Computed values

When W substitution for Si at the (101) TB in MnP-type NiSi (one segregated atom for every 1.01 nm² of boundary) is calculated with DFT-r2SCAN (remark: not checked against measurements; the fracture surfaces are metastable; may depend strongly on the coverage), the Rice-Wang change in the work of separation per solute atom (negative if embrittling) (solute at its most stable site on either fracture surface) is 0.18 eV, the change in the work of separation per area (solute at its most stable site on either fracture surface) is 0.03 J/m² and the free-surface segregation energy from a substitutional site in bulk NiSi (negative if bound) (solute at its most stable site on either fracture surface) is -1.21 eV.

We ran HISS on carbon substituting for oxygen near the interface of amorphous HfO2 on amorphous In2O3 (2.3 Å from interface 1 on the amorphous In2O3 side) (remark: one site in one model; one charge is only metastable; the glass itself may hold the carrier; includes a wider rearrangement of the stack; a lower state of another sort isn't counted; an unsure charge correction; the same calculation in HSE06 missed its lab check) and found that its transition level above valence band of amorphous In2O3 (+6/+4) is 3.31 eV.

When La on Mo's site in MoC (space group P-6m2) (rich limits set by the pure elements or spontaneous vacancies, ignoring other compounds) is calculated with RPBE on r²SCAN geometries (remark: not checked against measurements), the solution energy (Mo-rich, La from bulk La) is 5.91 eV and the solution energy (C-rich, La from bulk La) is 5.55 eV.

We ran PBEsol on HSE06 geometries on B replacing Si adjacent to Mg replacing Si in 4H-SiC (space group P63mc) (4H polytype, charge -1, spin 1, on the quasi-cubic site of Si and the quasi-cubic site of Si, about C1 symmetry, nucleus: C with 1 B at 1.67 Å, 2 Si at 1.88 to 1.89 Å and 1 Mg at 2.16 Å, with the most spin) (remark: the ground state is unsure) and found that its isotropic ¹³C hyperfine coupling a is 20.7 MHz, its axial ¹³C hyperfine coupling b (A∥ = a + 2b) is 20.7 MHz and its net spin on the atom (in its Voronoi cell) is 0.473 electrons.

We ran DFT-HSE06 on Ag on Zn's site next to Al on Zn's site in wurtzite ZnO (space group P63mc) (charge +1, spin 1/2, about C1 symmetry, nucleus: Ag with 4 O at 2.10 to 2.40 Å, part of the defect and with the most spin) (remark: transition-metal guests' couplings missed their lab check; the orbital term is left out, and may be large) and found that its isotropic ¹⁰⁷Ag hyperfine coupling a is 111 MHz and its axial ¹⁰⁷Ag hyperfine coupling b (A∥ = a + 2b) is 27.5 MHz.

When the reaction Hf(acac)3* + F* + Sn(acac)2(g) → Hf(acac)4* + SnF(acac)(g) at a top Hf atom (originally bonded to 6 F) on amorphous HfOF2 (1.39 nm² supercell) is calculated with HSE06-D3(BJ)//r²SCAN+rVV10 (remark: not checked against measurements; a state may be metastable; crowded by its periodic images; one site of one small amorphous model), the reaction energy of the ligand's uptake is 0.54 eV.

When the reaction Ir(hfac)(CO)2* → Ir(CO)2* + hfac* on Ir(211) precovered with 2.2 Si per nm² (1.82 nm² cell, hfac: hexafluoroacetylacetonate) is calculated with RPBE//rev-vdW-DF2 (remark: the barrier may be too high, as the path starts above the reactants' lowest state; the saddle has no imaginary mode on a rigid slab), the activation barrier from the adsorbed reactant is 1.10 eV and the energy of the transition state relative to the gas-phase reactant is 0.28 eV.

We ran harmonic transition-state theory on RPBE//rev-vdW-DF2 on the reaction HMe-amd* → Me-amd* + H* on Al/Cu-terminated θ-CuAl2(101) (HMe-amd: N,N'-dimethylacetamidine, Me-amd: N,N'-dimethylacetamidinate) and found that its log10 of the forward rate constant in s⁻¹ (200 °C) is 3.3, its log10 of the forward rate constant in s⁻¹ (300 °C) is 4.8, its log10 of the forward rate constant in s⁻¹ (400 °C) is 5.9, its log10 of the backward rate constant in s⁻¹ (300 °C, per site at unit coverages) is 1.6 and its log10 of the reaction probability per collision from the gas (300 °C) is -9.2.

When the band of the bend of OH bonded to Si (mixed with the antisymmetric Al-O stretch of OH bonded to Al; the lower in wavenumber of 2 such; one mode per cell) at the reacting site before the step Al-O-H* + Hf(NMe2)4 → Al-O-Hf(NMe2)3* + HNMe2 (earlier: AlMe3 monomer binds at O-H and loses Me as CH4, then H2O replaces the grafted group's Me with OH, releasing CH4 (twice)) on alpha-cristobalite SiO2 (101) surface carrying 4.9 × 10¹⁴ single silanols/cm² (1.6 nm² surface cell) is calculated with r²SCAN+rVV10 (remark: less sure, as it couples to atoms that were held), the share of the named motion in the band is 31 %.

When the reaction Mn* + Cl* + CH3COOH(g) → Mn(CH3COO)* + HCl(g) at a top Mn atom (originally bonded to 5 Cl) on MnCl2 (10-14) (1.58 nm² supercell) is calculated with RPBE//r²SCAN+rVV10 (remark: not checked against measurements), the reaction energy of the ligand's uptake is 0.58 eV.

When Os on Ti's site in tetragonal SrTiO3 (space group I4/mcm) (charge -1, spin 1/2, about C4h symmetry, nucleus: O with 1 Ti at 1.85 Å, 1 Os at 2.02 Å and 4 Sr at 2.77 to 2.80 Å, 2.02 Å from the atom with the most spin, mean of 2 alike) is calculated with PBEsol on HSE06 geometries (remark: some of the distortion may be the host's own), the isotropic ¹⁷O hyperfine coupling a is -0.18 MHz, the axial ¹⁷O hyperfine coupling b (A∥ = a + 2b) is 0.61 MHz, the quadrupole coupling eQVzz/h of ¹⁷O is -2.93 MHz and the net spin on the atom (in its Voronoi cell) is 0.007 electrons.

When the reaction Ge-Ge + H2O → Ge-OH + H-Ge of one molecule with one Ge-Ge bond in amorphous GeSe (at one 2.56 Å bond picked as typical, with the attacked Ge bonded to 1 Se and 2 Ge, and the leaving Ge to 1 Se and 3 Ge at angles of 98°, 128° and 132° to the bond) is calculated with PBE0-D3(BJ) on r²SCAN+rVV10 geometries (remark: the same calculation in r2SCAN+rVV10 missed its lab check on reaction energies; a learned potential made the glass; the attacked bond doesn't fully break; includes a lasting rearrangement of the glass), the reaction energy (from the free gas and the empty glass, negative if favourable) is 0.67 eV.

When the reaction Zr(OiPr)* + 3 F* → Zr vacancy + ZrF3(OiPr)(g) at a top Zr atom (originally bonded to 6 F; already out on the surface, 6.4 Å from its lattice site) on F-terminated m-ZrO2(-111) (18.0 F nm⁻²) (surface: rebuilt, cell area: 1.33 nm²) is calculated with RPBE//r²SCAN+rVV10 (remark: not checked against measurements; includes a rearrangement of the surface; the surface has many rebuilt forms, and lower ones may exist; the surface is metastable, as it has a lower form), the desorption energy of the etch product is -0.96 eV.

We ran DFT (LDA) on PtSSe(S-Pt-Se)/SnS2, halfway between AbC AcB and AbC BaC, PtSSe on top and its atoms listed from the bottom (stacking listed bottom to top, anions in uppercase, layers strained to a common in-plane lattice constant) (remark: not checked against measurements) and found that its energy relative to AbC AcB stacking is 17.61 meV per unit cell, its interlayer spacing between the facing atomic planes is 2.845 Å and its electrostatic potential step (vacuum above minus below) is 571.7 mV.

When substitutional Pt adjacent to an O interstitial defect in diamond cubic Si (total magnetic moment 0 μB for q = 0 and 1 μB for q = -1) is calculated with HISS (remark: such barriers missed their lab check, and real ones can be far lower), the classical capture barrier from the configuration-coordinate curves (electron capture at charge 0) is 0.10 eV, the Marcus capture barrier (electron capture at charge 0) is 0.08 eV and the Marcus capture barrier (hole capture at charge -1) is 1.66 eV.

We ran ωB97M-V/SMD//B3LYP-D4 on the third intermediate in the aqueous cleavage of the Si-N bond of Si(NH2)F2-N(SiH3)2 (a cluster model of silicon nitride) by H3PO4 with H3O⁺ (3 further explicit waters, etchant at 1 mol/L, its parts already together, associative path; at this point: adduct) and found that its Si-N Wiberg bond order (bond to the leaving group) is 0.48, its intrinsic atomic orbital charge on the central Si is 1.88 e and its intrinsic atomic orbital charge on the leaving N is -1.08 e.

We ran RPBE on N diffusion along the coincidence interface of Ir(111) with N-terminated WC-type TaN(0001) (periodic interface cell with 16:13 surface cells, 13.9° between the lattices, TaN strain 2.7% × 2.7%) (remark: the same calculation in r2SCAN missed its lab check; an idealized interface; some host atoms leave their sites in the lowest form) and found that its segregation energy from its most stable site in bulk Ir (negative if bound) is -1.50 eV.

When a single Al adatom at a B step (with a triangular microfacet) of Pd(111) is calculated with DFT-PBEsol (remark: the same calculation in r2SCAN+rVV10 missed its lab check on metal adatoms; the program warned about an electronic state; one such structure, met by chance), the adsorption energy from the free atom, once it has entered or rearranged the surface is -6.188 eV.

We ran DD-r²SCAN on La replacing Hf adjacent to Sn replacing Hf in m-HfO2 (ground-state configuration in each charge state) (remark: the pair may not be bound; not checked against measurements) and found that its relaxation volume (charge -3, Fermi level at the valence band top) is 36.5 Å³, its relaxation volume (charge -3, Fermi level at the conduction band bottom) is 32.8 Å³, its slope of the formation energy with tensile biaxial strain in the (001) plane (charge -3, Fermi level at the valence band top) is -450 meV/% and its slope of the formation energy with tensile strain under uniaxial stress along [100] (charge -3, Fermi level at the valence band top) is -319 meV/%.

We ran RPBE-D3(0) on r²SCAN+rVV10 geometries on one N2 molecule on free-standing graphene with a six-atom pore (one ring) (at the equilibrium physisorption geometry) (remark: the molecule can also react with the sheet) and found that its size of the largest atomic moment that opposes the main one (in its PAW sphere) is 0.52 μB and its size of the largest atomic moment (in its PAW sphere) is 0.52 μB.

We ran DFT-r2SCAN on vacancy-mediated migration of Fe in hexagonal AlV2C (space group P63/mmc) (substituting for Al, as a complex with a vacant Al site) and found that its magnetic moment of Fe (at the transition state) is 2.96 μB, its relaxation volume (at the transition state) is -0.7 Å³, its shortest Fe-Al distance (at the transition state) is 2.43 Å and its shortest Fe-V distance (at the transition state) is 2.45 Å.

We ran RPBE//rev-vdW-DF2 on adsorbed SiH3Cl on the silicon-terminated (111) surface of C54-phase TiSi2 already bearing 15.4 fluorine adatoms per square nanometer (supercell area of 1.36 nm²) (remark: the same calculation in rev-vdW-DF2 missed its lab check on clean surfaces; the surface itself rearranges; the layer rearranges into a lower form than its reference; the layer has a lower arrangement that the search missed; may include a further rebuilding of the surface) and found that its adsorption energy (negative if bound) is 0.09 eV.

We ran r²SCAN+rVV10 on the reaction Si-CH3 + CH3OH → Si-OCH3 + CH4 of one molecule with one Si-CH3 bond in organosilicate glass (SiCOH) with CH3/Si = 1 (Si22C22O33H66 model) (saddle-point configuration for scission of one 1.84 Å bond selected as typical, 3 O and 1 C on the attacked Si, 3 H and 1 Si on the outgoing C, whose other bonds start at 110°, 111° and 113° to it) (remark: the glass is a bond-switching model) and found that its Bader charge of the attacked Si is 3.18 e, its Bader charge of the leaving C is -0.57 e, its Bader charge of the molecule's O is -1.30 e and its Bader charge of the transferred H is 0.52 e.

When the polar Pca2₁ phase of Hf0.5Zr0.5O2 with 6.25 cat.% Sc and Cl on 3.12% of anion sites (0 GPa, one Hf15Zr15Sc2O62Cl2 quasirandom supercell, spatially uniform +P to −P switching, tetragonal pathway) is calculated with HSE06 on r²SCAN+rVV10 geometries (remark: the tetragonal structure is distorted), the theoretical band gap (at the transition state) is 5.42 eV.